Simulation summary

When the gas-phase dissociation B2(OH)4 → HOBB(OH)2 + OH (parent molecule: tetrahydroxydiboron) is calculated with r2SCAN-D4//ωB97X-D3(BJ) (remark: not checked against measurements), the BDE at 0 K is 6.06 eV.
When a Zn atom (bonded to 4 O; 2.44 Å from the defect) at interstitial H (charge -1; as a hydroxyl; nearest metals Zn at 2.4 Å, In at 2.7 Å, Zn at 2.8 Å, In at 2.9 Å and In at 2.9 Å) in low-density a-InGaZnO₄ (ρ = 5.24 g/cm³) is calculated with r2SCAN meta-GGA (remark: such values missed their lab check; a learned potential made the glass; it may ionize in a larger cell; metals trap two of the electrons, and in HSE06 such forms are almost never as stable as charge +1), the nuclear quadrupole coupling constant C_Q of ⁶⁷Zn is 24.3 MHz and the asymmetry parameter of the nuclear quadrupole interaction is 0.66.
When MoH(cyclo[CCHCHCHCH])(CO)3 adsorbed on Mo(110) is calculated with rev-vdW-DF2 (remark: this method missed its lab check; some starts fell apart, so it may be short-lived), the formation energy relative to Mo(s), CH₄(g), H₂O(g) and H₂(g) is 6.57 eV.
When the reaction Ru(cymene)(chd) → C16H21Ru* + H* (by C-H scission; Ru(cymene)(chd) = (1,3-cyclohexadiene)(p-cymene)ruthenium) at a full inhibitor layer of (dimethylamino)trimethylsilane (bound by SiMe3(NMe2) → SiC5H14N* + ½ H2; 1.9 per nm²) on clean Ru(0001) surface (cell footprint 1.57 nm²) is calculated with rev-vdW-DF2//r2SCAN+rVV10 (remark: not checked against measurements; the inhibitors move aside, over an unknown barrier), the transition-state energy relative to the separated reactants is 1.20 eV, the E_a from the adsorbed state is 1.71 eV, the ΔE‡ shift of the TS level by the inhibitor (inhibited − uninhibited, best site on each) is 3.03 eV and the ΔE, separated reactants → adsorbed products is 0.96 eV.
When a C atom (in CH3S; bonded to 3 H and S) of reacted MeSH (split into CH3S (on Co) and H (on Co)) on clean Co(0001) surface (coverage = 1.19/nm2) is calculated with r2SCAN ΔSCF on r2SCAN+rVV10 geometries (remark: its lab check passed, but had no case like this; other products may be lower), the C 1s core-electron binding energy (CEBE) from E_F on a scale anchored to one measured line is 284.95 eV.
When AlMe2Cl adsorbed on bare β-Si3N4(10-10) (coverage 0.76 per nm², reacted: split into AlCH3 (on N), CH3 (on Si) and Cl (on Si), 1 Al-C and 1 Al-Cl bonds opened) is calculated with r2SCAN+rVV10 (remark: not checked against measurements; counts from the monomer, though the vapour can be largely dimers), the E_ads for reactive adsorption from the gas phase (negative if exothermic) is -7.45 eV.
We ran RPBE on Cu segregant at the Ta-terminated Ir(111)/WC-type TaN(0001) coincidence interface (interfacial solute density of one atom per 1.02 nm², 16:13 surface cells in coincidence at 13.9°, TaN side strained by 2.7% and 2.7%) (remark: the same calculation in r2SCAN missed its lab check; an idealized interface, with no sites tried inside the TaN; the conductor would break within itself first) and found that its Rice-Wang embrittlement energy per solute atom, signed negative for embrittlers and positive for cohesion enhancers, solute ending up on the Ir fracture surface is -0.18 eV.
We ran ωB97M-V/SMD//B3LYP-D4 on the neutral hydrolysis of the B–O bond of the borosilicate glass model cluster B(OH)F–OSi(OH)₃ in water (neat H₂O, associative path, 3 added explicit H₂O) (remark: this method missed its lab check) and found that its Gibbs free energy of activation ΔG‡ at 25 °C for the greatest climb from the reactants or any previously reached minimum is 29.0 kJ mol⁻¹ and its log10 k (Eyring, per bond, k in s⁻¹, 25 °C, pure water) is 7.7.
We ran PBEsol + Boltzmann transport with a constant relaxation time on hexagonal Ge3 Zr5 (P6₃/mcm) (structure optimized with r2SCAN) (remark: the same calculation in r2SCAN missed its lab check on Hall coefficients for a constant mean free path) and found that its initial slope dρ_H/dB of the ordinary Hall resistivity for B ∥ a at 295 K (negative if electron-like) is -0.045 ×10⁻¹⁰ m³/C, its low-field ordinary Hall coefficient R_H at 295 K for B ∥ c is 13.2 ×10⁻¹⁰ m³/C and its direction-averaged ordinary low-field Hall coefficient R_H at 295 K (negative for electrons) is 4.37 ×10⁻¹⁰ m³/C.
When an O atom (neighbours Ga at 1.85 Å (which has 5 O), In at 2.07 Å (6 O), In at 2.17 Å (6 O)) in amorphous In-Ga-Zn oxide (In:Ga:Zn = 4:1:1) (defect-free, quenched sample 4, 1 eV broadening, energy scale calibrated to ZnO's measured peak) is calculated with LAK with a full core hole on r2SCAN geometries (remark: not checked against measurements; a learned potential made the glass), the O K-edge XANES peak height (absolute cross section, peak 1 of 2) is 1.17 Mb and the absolute height of the 2nd of 2 peaks in the oxygen K-edge absorption spectrum is 0.72 Mb.
When B in place of Al at the 180° domain wall on (10-10) in wurtzite AlN (the zigzag inversion boundary IDB*, at +4% biaxial strain across the polar axis, charge 0, one defect per 94 Å² of wall, wall moving held flat) is calculated with r2SCAN+rVV10 (remark: not checked against measurements; the path didn't fully converge), the migration barrier for the domain-wall step through the defect, easier direction is 1.924 eV, the energy barrier for the domain wall to step through the defect in the harder direction is 1.952 eV, the overall energy barrier for the domain wall to pass the defect, easier direction is 2.064 eV and the maximum cumulative energy rise as the domain wall passes the defect, harder direction is 2.065 eV.
We ran RPBE//rev-vdW-DF2 on the Co(CO)₄ adsorbate on the CoSi(100) slab with mixed Co–Si termination and a pre-existing Co adlayer of 20.5 atoms/nm² (1.17 nm² of surface per periodic cell) (remark: the same calculation in rev-vdW-DF2 missed its lab check on clean surfaces; an adsorbed state may be short-lived; it may split as it lands) and found that its adsorbate binding energy (negative = attractive) is -2.23 eV.
When the gas-phase reaction Sb(tBu)3 → Sb(tBu)2 + tBu is calculated with ωB97M-V//PBE0-D3(BJ), the bond dissociation enthalpy, ΔH_298 is 196.4 kJ mol⁻¹, the ΔG_r at 298 K and 1 bar is 129 kJ mol⁻¹, the ΔG_r at 500 K and 1 bar is 85 kJ mol⁻¹ and the ΔG_r at 700 K and 1 bar is 41 kJ mol⁻¹.
We ran CCSD(T)//ωB97X-D3(BJ) on dissociative attachment (e + P(OH) → OH⁻ + P, gas phase) (remark: not checked against measurements) and found that its thermochemical threshold at 0 K is 1.85 eV.
We ran HSE06 ΔSCF on r2SCAN+rVV10 geometries on a C atom (in C8H11O2Si; bonded to 2 C and Si) of the adsorbed product of the step O-H* + SiPh(OMe)3 → O-SiPh(OMe)2* + MeOH on OH-terminated m-HfO₂(1̄11) (terminal OH: 2.3 nm⁻², bridging OH: 2.3 nm⁻²) (coverage = 0.76/nm2) (remark: not checked against measurements; the product may have lower forms) and found that its core-level C 1s binding-energy shift (relative to C bonded to 2 C and Si in gaseous SiPh(OMe)3) is -0.91 eV.
We ran ωB97M-V//ωB97X-D3(BJ) on the gas-phase dissociation MoEtCl4⁺ (rearranged) → MoEtCl3 + Cl⁺ (remark: not checked against measurements) and found that its 0 K dissociation energy is 7.33 eV.